{"formula": "LaYNi2O5", "sg": "Pm", "xc": "r2SCAN+rVV10", "ΔH_mix relative to La2Ni2O5 (P42/m) and Y2Ni2O5 (P42/m) [meV atom⁻¹]": 13.05}